formula & space group & case & functional & remark & result \\
\hline
Rh3Ir & I4/mmm & - & PBEsol & - & density of states within about 0.2 eV of the Fermi energy 1.153 states/eV per atom; Fermi velocity averaged over the Fermi surface 5.029 10⁵ m/s; direction-averaged Drude plasma frequency 8.792 eV; intraband plasma frequency ωp (E ∥ ab) 8.967 eV; Drude ħω_p (c-axis component) 8.431 eV; direction-averaged resistivity scaling figure of merit (ρ0λ) 4.073 10⁻¹⁶ Ω m² \\
WTaS3Te & P3m1 & +3% uniaxial strain parallel to [1-100] & LDA & - & density of states within about 0.2 eV of the Fermi energy 0.447 states/eV per atom \\
Pd2LaSi & R-3m & - & optB88-vdW & - & density of states within about 0.2 eV of the Fermi energy 0.551 states/eV per atom; Fermi velocity averaged over the Fermi surface 5.676 10⁵ m/s \\
ordered Sn0.9Si0.1 & R3m & - & MS-B86bl & - & density of states within about 0.2 eV of the Fermi energy 0.055 states/eV per atom \\
NbTaZr & P3m1 & - & HSE06 & - & density of states within about 0.2 eV of the Fermi energy 1.034 states/eV per atom; Fermi velocity averaged over the Fermi surface 3.296 10⁵ m/s \\
Ru2GaAl & Fm-3m & - & r²SCAN & - & density of states within about 0.2 eV of the Fermi energy 0.797 states/eV per atom; Fermi velocity averaged over the Fermi surface 5.230 10⁵ m/s; direction-averaged Drude plasma frequency 7.269 eV; direction-averaged resistivity scaling figure of merit (ρ0λ) 6.012 10⁻¹⁶ Ω m² \\
InBNAs & R3m & - & TASK & - & density of states within about 0.2 eV of the Fermi energy 0.145 states/eV per atom \\
LiPtTi4 & P4/mmm & (110) in-plane biaxial strain of -0.8% & SCAN+rVV10 & - & density of states within about 0.2 eV of the Fermi energy 0.542 states/eV per atom \\
Sn2NiCuPd & P3m1 & - & rMS-RPBEl & - & density of states within about 0.2 eV of the Fermi energy 0.342 states/eV per atom \\
TiGe & Pnma & - & r²SCAN+D3(BJ)-ATM & - & density of states within about 0.2 eV of the Fermi energy 0.286 states/eV per atom \\
Ga2AlPd2Y & P-3m1 & - & LDA & - & density of states within about 0.2 eV of the Fermi energy 0.492 states/eV per atom \\
In4Se2S & R-3m & 1.5 GPa & LDA & - & density of states within about 0.2 eV of the Fermi energy 0.408 states/eV per atom \\
TaRu2In & Fm-3m & on the lattice of TaRu2Al & revTPSS & - & density of states within about 0.2 eV of the Fermi energy 0.088 states/eV per atom \\
ordered Ta0.25Nb0.75C & Pm-3m & - & LDA & - & density of states within about 0.2 eV of the Fermi energy 0.349 states/eV per atom; Hill-averaged shear modulus GH 216.0 GPa; Young's modulus E in the Hill approximation 535.0 GPa; elastic constant C11 722.7 GPa; elastic constant C12 149.4 GPa; elastic constant C44 178.6 GPa \\
SnTa & P2_13 & - & WC & - & density of states within about 0.2 eV of the Fermi energy 0.377 states/eV per atom \\
InAuNi2 & P4/mmm & - & LDA & doubtful & density of states within about 0.2 eV of the Fermi energy 0.337 states/eV per atom; Fermi velocity averaged over the Fermi surface 3.441 10⁵ m/s \\
AgCa2Ba & P4/mmm & - & HISS+SOC & - & density of states within about 0.2 eV of the Fermi energy 0.867 states/eV per atom; Fermi velocity averaged over the Fermi surface 3.449 10⁵ m/s \\
Ni3Sr2 & P-3m1 & - & MS2 & - & density of states within about 0.2 eV of the Fermi energy 0.791 states/eV per atom \\
InTi2N & R-3m & - & OFR2 & - & density of states within about 0.2 eV of the Fermi energy 0.567 states/eV per atom; Fermi velocity averaged over the Fermi surface 2.608 10⁵ m/s; energy difference ΔE with respect to the P63/mmc phase 34.64 meV atom⁻¹ \\
NbHf2Sb & P4/mmm & - & LDA (VWN) & - & density of states within about 0.2 eV of the Fermi energy 0.637 states/eV per atom; Fermi velocity averaged over the Fermi surface 4.263 10⁵ m/s \\
NiPt2CoFe2 & P4mm & - & r²SCAN+rVV10 & - & density of states within about 0.2 eV of the Fermi energy 0.820 states/eV per atom; spin polarization around the Fermi energy -65.78 %; highest spin magnetic moment among all atomic sites 3.227 Bohr magnetons \\
CuNiRhHf & Pmmm & (001) in-plane biaxial strain of -0.8% & GAM & - & density of states within about 0.2 eV of the Fermi energy 0.330 states/eV per atom; Fermi velocity averaged over the Fermi surface 2.781 10⁵ m/s; energy difference ΔE with respect to the unstrained lattice 1.747 meV atom⁻¹; avg. in-plane stress (+ = tension) -2.272 GPa \\
In4N2PAs & P3m1 & - & PBEsol & - & density of states within about 0.2 eV of the Fermi energy 0.115 states/eV per atom \\
InAg3Sr2 & Cm & - & LDA & - & density of states within about 0.2 eV of the Fermi energy 0.600 states/eV per atom \\
ordered Hf0.5Zr0.5Mn2 & F-43m & under uniaxial strain of +1% in the [110] direction, other dimensions fixed & TM & - & density of states within about 0.2 eV of the Fermi energy 0.921 states/eV per atom; spin polarization around the Fermi energy 40.92 %; highest spin magnetic moment among all atomic sites 1.105 Bohr magnetons \\
FeNi5 & P-62m & - & LDA (VWN) & - & density of states within about 0.2 eV of the Fermi energy 1.078 states/eV per atom; spin polarization around the Fermi energy -68.87 %; highest spin magnetic moment among all atomic sites 2.698 Bohr magnetons \\
Y2ScNiCu2Al3 & Amm2 & - & HSE06 & - & density of states within about 0.2 eV of the Fermi energy 0.575 states/eV per atom \\
beta1-AlCu3 & - & +2% (111) biaxial strain, out-of-plane dimension fixed & r²SCAN & - & density of states within about 0.2 eV of the Fermi energy 0.262 states/eV per atom; Fermi velocity averaged over the Fermi surface 12.07 10⁵ m/s; energy difference ΔE with respect to the unstrained lattice 10.82 meV atom⁻¹; avg. in-plane stress (+ = tension) 6.883 GPa \\
MgAg5 & P-62m & - & HSEsol & - & density of states within about 0.2 eV of the Fermi energy 0.246 states/eV per atom \\
ZnCuSr2 & R3m & - & LDA & - & density of states within about 0.2 eV of the Fermi energy 0.661 states/eV per atom; Fermi velocity averaged over the Fermi surface 5.064 10⁵ m/s \\
ordered Hf0.75Zr0.25N & P4/mmm & - & rev-vdW-DF2 & - & density of states within about 0.2 eV of the Fermi energy 0.297 states/eV per atom \\
MnPd2PtO6 & Cmmm & +0.75% biaxial strain in the (001) plane & PBEsol & - & density of states within about 0.2 eV of the Fermi energy 0.418 states/eV per atom; spin polarization around the Fermi energy -42.81 %; highest spin magnetic moment among all atomic sites 3.327 Bohr magnetons \\